Computed values

| Compound | Theory | Remark | Result |
|---|---|---|---|
| amorphous Hf17.8Lu13.9Si3.9O64.3 | r2SCAN with HSE06's shift | a learned potential made the glass | calculated Tauc gap 5.61 eV; refractive index at a wavelength of 633 nm 1.995 |
| amorphous Hf20.1Ti9.9Y4.1O66 | r2SCAN with HSE06's shift | a learned potential made the glass | calculated Tauc gap 4.32 eV; refractive index at a wavelength of 633 nm 2.174 |
| amorphous Si23.4B7.1P3.4O66 | r2SCAN with HSE06's shift | a learned potential made the glass | calculated Tauc gap 7.95 eV; refractive index at a wavelength of 633 nm 1.468 |
| amorphous Bi25Ti8Pb6.8O60.2 | r2SCAN with HSE06's shift | a learned potential made the glass | calculated Tauc gap 3.23 eV; refractive index at a wavelength of 633 nm 2.381 |
| amorphous La17.7Ta13.5Pb4.3O64.5 | r2SCAN with HSE06's shift | a learned potential made the glass | calculated Tauc gap 4.47 eV; refractive index at a wavelength of 633 nm 2.112 |
| amorphous B19.8Si19.8O42.2N18.1 | r2SCAN with HSE06's shift | a learned potential made the glass | calculated Tauc gap 5.72 eV; refractive index at a wavelength of 633 nm 1.596 |
| amorphous B18.6Si18.6O57.7N5 | r2SCAN with HSE06's shift | a learned potential made the glass | calculated Tauc gap 6.50 eV; refractive index at a wavelength of 633 nm 1.503 |
| amorphous Si18.9Ba13.2Ti5.7O62.3 | r2SCAN with HSE06's shift | a learned potential made the glass | calculated Tauc gap 4.44 eV; refractive index at a wavelength of 633 nm 1.719 |
| amorphous 82.2SiO2-11.1Li2O-6.7CaO (mol%) | r2SCAN with HSE06's shift | a learned potential made the glass | calculated Tauc gap 6.77 eV; refractive index at a wavelength of 633 nm 1.508 |
| amorphous germanium-silicon-tellurium-sulfur (5 at.% Ge, 5 at.% Si, 70 at.% Te and 20 at.% S) | r2SCAN with HSE06's shift | a learned potential made the glass; this method failed a lab check: Tauc gap, between like materials | calculated Tauc gap 0.680 eV |
| amorphous Ge43Sb7S50 | r2SCAN with HSE06's shift | a learned potential made the glass; this method failed a lab check: Tauc gap, between like materials | calculated Tauc gap 0.974 eV |
| amorphous Ta18.2Pb8.2Bi7.9O65.6 | r2SCAN with HSE06's shift | a learned potential made the glass | calculated Tauc gap 3.95 eV; refractive index at a wavelength of 633 nm 2.240 |
| amorphous (Ge0.63Ti0.37)O2 | r2SCAN with HSE06's shift | a learned potential made the glass | calculated Tauc gap 4.76 eV; refractive index at a wavelength of 633 nm 1.837 |
| amorphous Ge26Ag7Se45Te22 | r2SCAN with HSE06's shift | a learned potential made the glass; this method failed a lab check: Tauc gap, between like materials | calculated Tauc gap 0.925 eV |
| amorphous Ge50Sb15Sn5Te30 | r2SCAN with HSE06's shift | a learned potential made the glass; this method failed a lab check: Tauc gap, between like materials | calculated Tauc gap 0.227 eV |
| amorphous Zn14.2Si10.2W7.3Ga4.7O63.6 | r2SCAN with HSE06's shift | a learned potential made the glass | calculated Tauc gap 4.33 eV; refractive index at a wavelength of 633 nm 1.756 |